DFT results

DFT-LDA gives URh2Ge2 [Cmme, #67] (remark: not the ground state) a density of states within about 0.4 eV of the Fermi energy of 1.759 states/eV per atom, an electron spin polarization in an energy window around E$_{F}$ of 60.66 % and a largest single-site spin moment (m$_{max}$) of 1.678 Bohr magnetons.
DFT (PBEsol) gives K2NaNbSe4 [I-42m] a formation energy per atom of -1.0 eV/atom.
PET-OMat-S+D3(BJ) (machine-learned potential) predicts that Hf$_{2}$IrRhAs$_{2}$ [P-4m2] has a bulk modulus K of 162 GPa.
r²SCAN+rVV10 predicts that TiVCrMn [F-43m] has a density of states within about 0.2 eV of the Fermi energy of 1.097 states/eV per atom and a mean Fermi speed of 3.809 10⁵ m/s.